First-principles data

When the monocation [Ni(C$_{2}$H$_{2}$N$_{3}$)(C$_{2}$H$_{3}$N$_{3}$)(H$_{2}$O)$_{4}$]⁺ in water solution (octahedral, triplet, ligand bound by 2 ring N, protonated at ring N; ligand, in any protonation state: 1,2,4-triazole) is calculated with B3LYP-D4/C-PCM with no outer waters, the O-H bond distance (most positive H) is 0.971 Å, the zero-point energy is 553.2 kJ/mol and the number of atoms coordinated to Ni is 6. We ran DFT-HSE06 on a Cu–Y defect pair (Cu$_\text{i}$–Y$_\text{Hf}$) in monoclinic hafnium dioxide (charge +1, spin 1/2, about C1 symmetry, nucleus: O with 1 Cu at 1.91 Å and 3 Hf at 2.13 to 2.19 Å, 1.91 Å from the atom with the most spin) and found that its principal component of A(¹⁷O) with the smallest absolute value is -16.3 MHz, its oxygen-17 hyperfine interaction tensor eigenvalue with the middle absolute value is -16.4 MHz, its largest-magnitude principal value of the ¹⁷O hyperfine tensor is -66.8 MHz and its core correction A$_{1c}$ to the ¹⁷O Fermi-contact hyperfine coupling is 13.4 MHz. We ran rev-vdW-DF2 on the band of the symmetric Hf-N stretch of N bonded to two C and Hf (mixed with the rock of CH3 bonded to N; symmetric N-C stretch of CH3 bonded to N; one mode per cell) at the reacting site after the step Zn-O-H* + Hf(NMe2)4 → Zn-O-Hf(NMe2)3* + HNMe2 (earlier: ZnMe2 binds at O-H and loses Me as CH4, then H2O replaces the grafted group's Me with OH, releasing CH4) on hydroxylated α-cristobalite SiO$_{2}$(101) (single silanols, 4.9 OH/nm²) (in-plane cell area of 1.6 nm²) (remark: such values missed their lab check in r2SCAN+rVV10; the product may have lower forms) and found that its harmonic frequency is 521 cm^-1. When the initial complex formed between PtClF(CO)$_{2}$ and HF in the gas phase before protolytic cleavage to PtF$_{2}$(CO)$_{2}$ and HCl (spin singlet) is calculated with PBE0-D3(BJ)//ωB97X-D3(BJ) (remark: not checked against measurements), the enthalpy change from the free reactants at 298 K is -41.3 kJ/mol. We ran transition-state theory on PBEsol with r2SCAN+rVV10's prefactor on a single Ag adatom on Mo(211) (remark: the same calculation in r2SCAN+rVV10 missed its lab check on barriers) and found that its surface-diffusion hop rate per path, lowest-barrier direction, 25 °C is 3.1e+08 s⁻¹, its surface-diffusion hop rate per path, lowest-barrier direction, 100 °C is 1.6e+09 s⁻¹, its surface-diffusion hop rate per path, lowest-barrier direction, 250 °C is 1e+10 s⁻¹ and its surface-diffusion hop rate per path, lowest-barrier direction, 400 °C is 3e+10 s⁻¹. When C-substituted GaSb (F-43m, 1.56% C occupancy on the Sb site, 2.7×10²⁰ cm⁻³) (ordered doping with neutral centers, lattice parameters constrained to undoped r2SCAN+rVV10 values, excluding spin-orbit coupling) is calculated with DFT-r2SCAN (remark: not checked against measurements), the conduction band edge shift ΔE$_{c}$ on doping (lowest split level) is -0.273 eV, the spectral weight of the lowest level of the split conduction band edge is 53 %, the doping-induced shift of the second-lowest level of the split conduction band edge is 0.141 eV and the spectral weight of the second-lowest CBM-derived level is 38 %. When Si on Ge's site next to a vacancy of Ge in rutile GeO2 (space group P42/mnm) (charge -3, spin 1/2, about C1 symmetry, nucleus: Ge with 6 O at 1.86 to 1.91 Å, 4.37 Å from the atom with the most spin) is calculated with DFT-HSE06, the C$_{Q}$(⁷³Ge) is 17.3 MHz, the EFG asymmetry parameter η is 0.80 and the net unpaired spin inside the atomic Voronoi polyhedron is 0.000 electrons. When diffusion of the N vacancy along the Σ5 (310)[001] symmetric tilt grain boundary in rock-salt TiN is calculated with DFT-r2SCAN (remark: not checked against measurements), the barrier height for diffusive migration along [001] is 2.56 eV, the barrier height for diffusive migration along [1$\bar{3}$0] is 2.51 eV, the lowest activation energy for migration along the boundary minus that in the bulk is -1.27 eV and the migration barrier in the easiest direction minus the bulk's, plus the segregation energy is -1.63 eV. We ran DFT-r2SCAN on Hf on Al's site next to N on O's site in rhombohedral LaAlO3 (space group R-3c) (charge +2, C1 symmetry, local vibrational mode: the only one found about its light atoms) (remark: its lab check passed, but had no case like this) and found that its harmonic ¹⁴N → ¹⁵N isotope shift for the defect N atom is -14.8 cm^-1. When the 13 O atoms (those within 4 Å of the defect) at an O vacancy holding one H (charge +1; as H on metal; the missing O was bonded to 3 In; nearest metals In at 2.0 Å, In at 2.3 Å, In at 2.3 Å, Zn at 3.0 Å and In at 3.4 Å) in amorphous In-Zn-O with In:Zn = 5:1 is calculated with DFT-r2SCAN (remark: not checked against measurements; a learned potential made the glass; without the cell's charged background, about 0.2 eV higher per unit of positive charge), the mean initial-state O 1s core-level shift (CLS) in binding energy vs. the same atoms without the defect is 0.18 eV. We ran DD-PBE0 on HSE06 geometries on a Li–Au defect pair (Li$_\text{i}$–Au$_\text{Si}$) in diamond cubic elemental silicon (charge 0, spin 1, about C3v symmetry, nucleus: Si with 4 Si at 2.33 to 2.35 Å, 6.11 Å from the atom with the most spin, mean of 3 alike) (remark: the ground state is unsure; the isotropic part lacks core polarization) and found that its isotropic HFCC of ²⁹Si is -5.93 MHz and its axial spin-dipolar term b of the ²⁹Si A-tensor (A∥ = a$_{iso}$ + 2b) is -1.64 MHz. We ran DFT-r2SCAN on Ca migration by the vacancy mechanism in RuAl (space group Pm-3m) (on Al's site, paired with a vacancy of Al) (remark: not checked against measurements; the vacancy wasn't relaxed in its final electronic state; in the lowest pair an atom of Ru has filled the Al vacancy and left its own site empty) and found that its solute–vacancy binding energy (positive = attractive) is 0.69 eV. We ran optB88-vdW on rev-vdW-DF2 geometries on an ordered monolayer of the alkyne C8H6 (R-C≡CH → RCC* + ½ H2, R = phenyl) on adsorbate-free Ta(110) surface (packing density 5.21 molecules/nm², 2 per supercell) (remark: this kind of calculation missed its lab check; such changes were mostly too negative; noisy by about 0.05 eV) and found that its Φ$_{coated}$ − Φ$_{uncoated}$ is -0.80 eV. When a Na–N defect pair (Na$_\text{Zn}$–N$_\text{O}$) in wurtzite zinc(II) oxide (charge +2, C1 symmetry, local vibrational mode: the highest of 2, mainly a stretch of O-N) is calculated with HSE06 at r2SCAN's lattice (remark: its lab check passed, but had no case like this), the harmonic vibrational frequency is 1564 cm^-1. We ran DFT-HSE06 on Au on Si's site in 3C-SiC (space group F-43m) (3C polytype, charge -2, spin 1/2, about Cs symmetry, nucleus: C with 4 Si at 1.87 to 1.90 Å, 6.38 Å from the atom with the most spin, mean of 2 alike) and found that its ¹³C isotropic hyperfine parameter a$_{iso}$ is 14.4 MHz, its dipolar ¹³C hyperfine coupling constant T (A∥ = a$_{iso}$ + 2T) is 1.85 MHz, its net unpaired spin inside the atomic Voronoi polyhedron is 0.018 electrons, its site-projected net spin of s character (PAW sphere) is 0.002 electrons and its integrated p spin density inside the atomic PAW sphere is 0.009 electrons. We ran BEEF-vdW on rev-vdW-DF2 geometries on an ordered monolayer of the carboxylic acid C13H23F3O2 (R-COOH → RCOO* + ½ H2, R = 12,12,12-trifluorododecyl) on adsorbate-free Ir(111) surface (packing density 3.93 molecules/nm², 1 per supercell) (remark: not checked against measurements) and found that its work function of the bare surface is 5.72 eV. When an O atom (bonded to 2 Si at 1.60 to 1.63 Å with an angle of 158°; 3.5 Å from the defect's centre; 1.0 Å into the Si from the interface) at a Si dangling bond (backed by three Si, a model of the Pb1 centre) with added O (charge 0; spin moment 1 μB; 0.6 Å into the Si from the interface) in a stack of SiO$_{2}$ on (001) silicon is calculated with r2SCAN ΔSCF on HSE06 geometries (remark: atoms' shifts narrowly missed their lab check; one small model of the interface; the mean of any spin-split line; the defect has rebonded away from its first site), the O 1s core-level shift relative to the same atom in the defect-free structure is -0.03 eV. When an O atom (bonded to 3 In and 1 Ga; to 3 In without the defect; 2.46 Å from the defect) at interstitial H (charge -1; as H on metal; nearest metals Ga at 1.5 Å, Ga at 1.7 Å, Ga at 2.9 Å, In at 3.0 Å and In at 3.3 Å) in amorphous In-Ga-O with In:Ga = 1:1 is calculated with DFT-r2SCAN (remark: not checked against measurements; a learned potential made the glass; usually not the lowest form at this charge; without the cell's charged background, about 0.2 eV higher per unit of positive charge; with the core hole its sign may differ), the initial-state oxygen 1s core-electron binding energy minus its mean value in the film without defects is -0.88 eV and the initial-state O 1s core-level binding energy shift relative to the same atom in the defect-free structure is 0.31 eV. When one In atom adsorbed on a monolayer of h-BN is calculated with DFT-PBEsol (remark: the same calculation in r2SCAN+rVV10 missed its lab check on metal adatoms), the E$_{ads}$ (vs. isolated atom, negative = bound) is -0.219 eV. We ran r2SCAN+rVV10 on Zr(NMe2)4 adsorbed on hydroxylated β-Ga2O3(010), with 5.8 terminal OH and 5.8 bridging OH per nm² (molecular adsorption, coverage 0.73 nm⁻²) (remark: at best metastable, as a reacted form is lower in r2SCAN+rVV10) and found that its surface preparation energy (distortion to the adsorption geometry) is 1.39 eV, its E$_{def}$(adsorbate) is 1.73 eV, its interaction energy of the deformed adsorbate and surface is -5.02 eV and its nonlocal dispersion contribution to the adsorption energy is -0.97 eV. We ran HSE06+D3(BJ) on an O dangling bond (backed by one Si) with added H near the interface of amorphous SiO2 on monolayer MoS2 (2.4 Å into the amorphous SiO2 from interface 2) (remark: one site in one model) and found that its net magnetic moment (spin only) in charge state 0 is 0.00 μ_B. We ran DD-PBE0 on HSE06 geometries on a H–Hf defect pair (H$_\text{i}$–Hf$_\text{Al}$) in theta-aluminium oxide (charge -1, spin 1/2, on the Al site with 6 O at a mean 1.93 Å, about Cs symmetry, nucleus: Al with 6 O at 1.86 to 2.06 Å, 3.13 Å from the atom with the most spin, mean of 2 alike) and found that its ²⁷Al quadrupolar coupling constant is 5.19 MHz and its net unpaired spin inside the atomic Voronoi polyhedron is 0.004 electrons. We ran r2SCAN with HSE06 band edges on Br at the O position (Br$_\text{O}$) in B-tantalum(V) oxide (at the 4e position coordinated by 2 Ta atoms, mean bond length 1.91 Å, optimal growth conditions for incorporation, with Br and O chemical potentials of -1.44 and -4.29 eV referenced to the pure elements) (remark: an unsure finite-size correction; not checked against measurements) and found that its defect formation energy of the +7 charge state for E$_{F}$ at the valence band edge is -7.93 eV, its defect formation energy of the +6 charge state for E$_{F}$ at the valence band edge is -6.26 eV and its defect formation energy of the +5 charge state for E$_{F}$ at the valence band edge is -5.16 eV. We ran HSE06 ΔSCF on r2SCAN geometries on a Zn atom (with a share of the trapped electrons; neighbours O at 2.08, 2.11 and 2.17 Å; nearest metal Zn at 2.60 Å; 1.56 Å from the defect) at an O vacancy (charge 0; the missing O was bonded to 4 Zn; nearest metals Zn at 1.6 Å, Zn at 1.6 Å, Zn at 1.7 Å, Zn at 2.1 Å and Ga at 3.5 Å) in amorphous indium gallium zinc oxide with an atomic ratio of In:Ga:Zn = 5:1:6 (remark: not checked against measurements; a learned potential made the glass) and found that its Zn 2p core-level binding energy shift relative to the Zn average in the defect-free film is 0.54 eV.